substitutional P on the Si site with added H near the SiO2/Si(001) interface, z = 3.7 Å into Si, with z = 0 at interface 1; HSE06 (remark: one site in one model; a metastable level; its depth differs with its charge; this method missed its lab check); (+2/+1) charge transition level above the Si VBM 0.22 eV; (+1/0) charge transition level above the Si VBM 0.19 eV
Si(110) topped by SiO2 and then HfO2, Si dangling bond (backed by three Si, a centre of the Pb family) near the interface, interface 1 (SiO2 on the upper Si(110) face), 0.9 Å into the Si; HSE06 (remark: one site in one model; this method failed its lab check); (+1/0) charge transition level above the Si VBM 0.32 eV; Ec − E(+1/0), Si 0.81 eV; thermodynamic charge-state transition energy (+1/0) measured from the valence band top of amorphous SiO2 3.86 eV; thermodynamic transition level (+1/0), energy below the conduction band minimum of amorphous SiO2 3.61 eV; thermodynamic charge-state transition energy (+1/0) measured from the valence band top of amorphous HfO2 3.17 eV; thermodynamic transition level (+1/0), energy below the conduction band minimum of amorphous HfO2 2.38 eV